{"formula": "monoclinic GaAl7N8", "sg": "Cm", "case": "Be substituting for Al, atomically ordered alloy, substitution at the 4b Wyckoff site, 4 neighbouring N atoms, average site–N distance 1.89 Å", "xc": "r²SCAN with HSE06 band edges", "remark": "a further charge may be stable; this method missed its lab check", "most positive thermodynamically stable charge state [e]": 0.00, "lowest stable charge state [e]": -1}
{"formula": "zircon-type HfSiO4", "case": "O monovacancy, minimum-energy configuration at every charge state", "xc": "DD-r²SCAN", "remark": "not checked against measurements", "ΔV_rel (q = +2, E_F = E_V) [Å³]": 2.0, "relaxation volume at charge +2, Fermi level at the bottom of the conduction band [Å³]": 9.8, "dΔE_f/dε for (001) in-plane biaxial strain (positive in tension), q = +2, ε_F = 0 at the VBM [meV/%]": -50, "rate of change of the formation energy with uniaxial-stress tensile strain along [100], q = +2, Fermi energy at the valence band edge, lowest value over orientations [meV/%]": -114, "upper limit over orientations of the formation energy vs. tensile strain slope, uniaxial stress along [100], charge +2, Fermi energy at the valence band edge [meV/%]": 66}